Calculated properties

crystal & symmetry & method & formation energy from the elements [eV atom⁻¹] \\
\hline
LiCo$_{2}$O$_{4}$ & P2/m, no. 10 & r²SCAN+U & -1.36 \\
Ag$_{2}$ZnFeO$_{4}$ & P2/m, no. 10 & r2SCAN & -1.01 \\
KIr$_{2}$Sb$_{2}$ & I4/mmm, no. 139 & r2SCAN & -0.36 \\
CuMn$_{4}$Ge$_{3}$O$_{12}$ & P1, no. 1 & r2SCAN & -1.79 \\